{"compound": "ordered LaSb₀.₅P₀.₅", "space_group": "R-3m", "method": "r2SCAN+rVV10", "principal EFG component Vzz at the La site [×10²¹ V/m²]": 0.64, "La-site field-gradient asymmetry parameter": 0.00, "magnitude of the La quadrupole coupling constant [MHz]": 3.17, "highest nuclear quadrupole resonance frequency of lanthanum [MHz]": 0.680, "principal EFG component Vzz at the Sb site [×10²¹ V/m²]": -0.20, "Sb-site field-gradient asymmetry parameter": 0.00}
{"compound": "Ti₂Pd₃Sb", "space_group": "C2/m", "method": "r2SCAN", "3d-projected local density of states at the Fermi level per eV per titanium atom": 1.37, "4d-projected local density of states at the Fermi level per eV per palladium atom": 0.33, "5s-projected local density of states at the Fermi level per eV per antimony atom": 0.068, "5p-projected local density of states at the Fermi level per eV per antimony atom": 0.13}
{"compound": "LaCoIrP2", "space_group": "I-4m2", "method": "r2SCAN", "electron occupation of the 5d subshell per iridium atom": 7.8, "iridium 5d band centre (filled states only, Fermi level at zero) [eV]": -4.37, "electron occupation of the 3p subshell per phosphorus atom": 3.5, "phosphorus 3p band centre (filled states only, Fermi level at zero) [eV]": -4.95}
{"compound": "Y₂N", "space_group": "R-3m", "method": "HSE06", "calculated Eg [eV]": 0.00}